Task: estimate the PBEsol result for Ca4NiO6 (calcium nickel oxide) (R-3c).
Answer: elastic tensor component C33 254.5 GPa, elastic tensor component C44 68.50 GPa, ν_VRH 0.267, longitudinal acoustic velocity (polycrystalline average) 7.289 km/s, vt (polycrystal) 4.112 km/s and Debye temperature (elastic) 596.7 K

Task: estimate the BLYP result for CsBrF2 (P63/mmc) (on the lattice of CsIF2).
Answer: elastic tensor component C33 18.81 GPa, elastic tensor component C44 1.87 GPa, ν_VRH 0.342, longitudinal acoustic velocity (polycrystalline average) 2.071 km/s, vt (polycrystal) 1.015 km/s and Debye temperature (elastic) 103.0 K

Q: What does HISS give for Al13C2 (aluminum carbide) (R-3m)?
A: The elastic tensor component C33 is 142.9 GPa, the elastic tensor component C44 is 27.87 GPa, the ν_VRH is 0.335, the longitudinal acoustic velocity (polycrystalline average) is 7.428 km/s, the vt (polycrystal) is 3.704 km/s and the Debye temperature (elastic) is 452.2 K.

Task: estimate the PBEsol result for thallium(I) selenide (P-3m1).
Answer: elastic tensor component C33 21.59 GPa, elastic tensor component C44 18.66 GPa, ν_VRH 0.298, longitudinal acoustic velocity (polycrystalline average) 2.022 km/s, vt (polycrystal) 1.085 km/s and Debye temperature (elastic) 115.1 K